β-ZrF4(100) with one added ZrF4 unit, reaction Zr* + 4 F* + CH4(g) → ZrF3(CH3)(g) + HF(g) at the added Zr atom (originally bonded to 6 F), 1.54 nm² supercell by r2SCAN+rVV10 (remark: this method missed its lab check on which materials etch) → overall reaction energy per atom removed 4.42 eV
fluorinated β-Ga2O3(010) with 11.6 F/nm², reaction Ga* + 3 F* + Ga(NMe2)3(g) → Ga vacancy + GaF2(NMe2)(g) + GaF(NMe2)2(g) at a top Ga atom (originally bonded to 3 F and 2 O), 1.37 nm² supercell by RPBE//r2SCAN+rVV10 (remark: r2SCAN+rVV10 missed its lab check on which materials etch; the surface is metastable, as it has a lower form) → overall reaction energy per atom removed 1.62 eV
amorphous GaF3 model, reaction Ga* + 3 F* + SiCl4(g) → Ga vacancy + GaF2Cl(g) + SiFCl3(g) at a top Ga atom (originally bonded to 5 F), 1.39 nm² supercell by RPBE//r2SCAN+rVV10 (remark: r2SCAN+rVV10 missed its lab check on which materials etch; one site of one small amorphous model) → overall reaction energy per atom removed 0.83 eV
amorphous AlOF model, reaction Al* + 3 F* + 2 SiBr4(g) → Al vacancy + AlFBr2(g) + 2 SiFBr3(g) at a top Al atom (originally bonded to 4 F and 2 O), rebuilt surface geometry, in-plane cell area 1.39 nm² by RPBE//r2SCAN+rVV10 (remark: r2SCAN+rVV10 missed its lab check on which materials etch; one site of one small amorphous model) → overall reaction energy per atom removed 2.52 eV